formula	space group	case	functional	remark	result
monoclinic CaF6Mn(100) surface	C2/m, #12	d_slab = 11.7 Å	DFT-HSE06	-	maximum atom-resolved spin moment 2.642 μB
tetragonal Al2Co9V	P4/mmm, #123	neutral Al on the vanadium site, periodic cell with 48 atoms	DFT-PBEsol	doubtful: two programs disagree under PBEsol	M_tot per cell 35.69 μB
LiCrSe2	-	(11-20) film, about 7 Å thick ({110} on the underlying cubic axes), with Cu for the outermost Li	EV93	-	ionization energy 4.45 eV
monoclinic BeSe2Zn	Cm, #8	neutral Be vacancy defect (site 2 of 2), periodic cell with 32 atoms	DFT-r2SCAN	doubtful: the moment doesn't fit the electron count, so bands are partly filled on this k-mesh	M_tot per cell 1.182 μB; maximum atom-resolved spin moment 0.223 μB
rhombohedral AgBaGaMg(11-20) surface	R3m, #160	d_slab = 7.0 Å	HSE03+SOC	doubtful: it includes the strain energy of another functional's geometry	surface energy per unit area 0.63 J/m^2
rhombohedral Cd2HgO3(11-20) surface	R-3m, #166	d_slab = 6.8 Å	vdW-DF2	-	calculated direct band gap 0.302 eV
tetragonal Ag2MgSe4Sn	I-42m, #121	Mn on the Ag site, 1-in-10 replacement	DFT-HSE06	-	calculated largest spacing between adjacent energy levels near the Fermi level 0.713 eV; M_tot per cell 6 μB; maximum atom-resolved spin moment 4.470 μB
ScIn2Al3N6	Cm	Hg substituting for Al (site 2 of 3), 1 in 9	DD-r2SCANH	-	calculated largest spacing between adjacent energy levels near the Fermi level 1.391 eV; calculated HOMO-LUMO gap 0.844 eV; M_tot per cell 1 μB; maximum atom-resolved spin moment 0.382 μB
orthorhombic La3O6Sc	Cmc21, #36	H on the O site (site 1 of 4), 1-in-24 replacement	DFT-HSE06	doubtful: the cells may differ in a second way, such as a distortion that only some of them made, so their differences needn't come from the stated change	unit-cell edge length a 9.538 Å; lattice constant b 11.57 Å; cell length c 5.786 Å; mean distance between the dopant and the closest atom 2.113 Å; volume change per atom -1.447 %
monoclinic MgSSe5Zn5	Pm, #6	-	DFT-HSE06	-	unit-cell edge length a 6.983 Å; lattice constant b 4.024 Å; cell length c 9.865 Å
orthorhombic Cd2HgSeTe2(010) surface	Cmc21, #36	d_slab = 7.8 Å	DFT-HSE06	-	calculated direct band gap 1.864 eV
tetragonal CoNi3(110) surface	P4/mmm, #123	d_slab = 3.5 Å	DFT-r2SCAN	doubtful: it includes the strain energy of another functional's geometry	surface energy per unit area 2.49 J/m^2
Cu2In	Fd-3m	Mg substituting for In, 1 in 8	DFT-r2SCAN	-	unit-cell edge length a 7.040 Å; average nearest-neighbor distance at the 16-coordinate dopant site 2.928 Å; volume change per atom -0.703 %
tetragonal CoPt4Zn	P4/mmm, #123	-	PET-OMat-S (machine-learned potential)	-	c44 84.61 GPa; polycrystalline Poisson's ratio ν (Hill average) 0.333; longitudinal sound velocity v_l (polycrystalline) 4.189 km/s; polycrystalline shear wave velocity 2.098 km/s; Debye temperature from elastic wave velocities 287.0 K
monoclinic ordered Cd0.4Zn0.6Se0.4Te0.6	Cm, #8	I on the Se site (next to 2 Cd and 2 Zn), 1-in-6 replacement	DFT-r2SCAN	-	calculated largest spacing between adjacent energy levels near the Fermi level 1.305 eV; calculated HOMO-LUMO gap 0.000 eV
geikielite (MgO3Ti)	-	Lu on the Mg site, 1-in-8 replacement	r2SCAN+rVV10	-	substitution energy E_sub -0.82 eV